1. α-Al2O3 (R-3c), Si on Al's site next to Zn on Al's site, charge -1, spin 1/2, about C1 symmetry, nucleus: Al with 6 O at 1.84 to 1.97 Å, 3.37 Å from the atom with the most spin: r2SCAN on HSE06 geometries (remark: this charge is never the stable one; the isotropic part lacks core polarization) isotropic ²⁷Al hyperfine coupling a 19.7 MHz, axial ²⁷Al hyperfine coupling b (A∥ = a + 2b) 1.07 MHz